Computed values

YBC [P-6m2, No. 187]
functional: r2SCAN
remark: doubtful: the cell and its end members may not have kept one structure
energy of mixing ΔE_mix (reference states: YB2 and YC2, both in space group P6/mmm): -85.36 meV/atom